Simulation summary

| Compound | Symmetry | Case | Functional | Result |
|---|---|---|---|---|
| NiAl | Pm-3m | P_i diffusion, highest saddle point for 3D diffusion, P coordinated by 6 Ni and 3 Al, host Al displaced from lattice sites | r2SCAN | ħω of P (softer of two modes perpendicular to the path, fixed host) 52 meV; ħω of P (stiffer of two modes perpendicular to the path, fixed host) 58 meV |
| Ru | P63/mmc | P trapped at a vacancy, P next to 12 Ru | r2SCAN | lowest of the three local vibrational mode energies of P (host atoms fixed) 12 meV; intermediate ħω of the three localized P modes in a rigid host lattice 12 meV; ħω_max of the three P modes (fixed host) 19 meV |